Calculated properties

Crystal  Symmetry  Case  Theory  Remark  Result  observed
Mg-Sc compound Mg2Sc  P6_3/mmc  -  r2SCAN  -  density of electronic states g(E) within roughly 0.4 eV on either side of the Fermi level 0.977 states/eV per atom  -
Pt2SSe3  P2/m  free-standing 2D crystal, 1 layer  PBE+D3(BJ)  -  ionization potential 4.76 eV  -
VSn2  Fddd  -  PBEsol  -  density of electronic states g(E) within roughly 0.4 eV on either side of the Fermi level 0.722 states/eV per atom  -
cobalt nickel silicide (Co3NiSi8)  P-1  As_{Si} (next to 2 Co and 2 Ni), 1 in 24  LDA  doubtful: it includes the strain energy of another functional's geometry  substitution energy E_sub 0.81 eV  -
NiIr  P4/mmm  (110) surface, 15.1 Å film  PBE  -  density of electronic states g(E) within roughly 0.2 eV on either side of the Fermi level 1.490 states/eV per atom  -
GaP (gallium monophosphide)  R-3m  (11-20) facet, 5.8 Å film  GLLB-SC  -  theoretical E_g 0.63 eV  bulk GaP (phase not stated): band gap 2.3 eV (rounded value)
barium zirconium tin oxide (Ba2ZrSnO6)  Fm-3m  V_{O}^{×}, 40-atom cell, from the pure elements  LDA  doubtful: it includes the strain energy of another functional's geometry  defect formation enthalpy ΔH_f 5.23 eV  -
CoP  -  (001) film, about 11 Å thick, with B for the outermost P  PBEsol  doubtful  vertical distance between the top and bottom atoms 8.834 Å  -